Ru-Zn-Al compound Ru2ZnAl3 in P4/mmm, (101) surface, 8.7 Å thin film by PBEsol => calculated energy gap 0.00 eV
cesium potassium rubidium sulfide Cs3KRb2S6 in Imm2 by optB88-vdW (remark: doubtful: it includes the strain energy of another functional's geometry) => enthalpy of mixing ΔH_mix from the Imm2 end members CsRbS2 and CsKS2 -0.307 meV atom⁻¹
InAl2B2As5 in P1, neutral B-on-Al antisite (site 1 of 2), 30 atoms per supercell by HSE06 => calculated largest energy gap near the Fermi level 0.967 eV, calculated HOMO-LUMO gap 0.967 eV
SnPt2S2Se4 in C2/m by r²SCAN (remark: doubtful: it includes the strain energy of another functional's geometry) => heat of formation -0.49 eV atom⁻¹
calcium platinum boride CaPt3B in P4mm, O replacing B, substituted fraction x = 1/8 by r²SCAN => DOS within ~0.4 eV of EF 0.351 states/eV per atom
K2NaIrH6 in Fm-3m, (110) surface, 5.7 Å film by PBEsol => EA 1.74 eV
rubidium plutonium chloride Rb2PuCl6 in P-3m1, (10-10) surface, 18.8 Å thin film by PBEsol => specific surface energy 0.09 J/m2
Nb-Cr-Mn compound Nb5CrMn4 in P4/mmm, (110) surface, 8.6 Å thin film by r²SCAN+rVV10 => DOS within ~0.2 eV of EF 0.576 states/eV per atom, spin polarisation in the vicinity of the Fermi level -36.73 %, largest local spin magnetic moment μ_spin 3.125 μB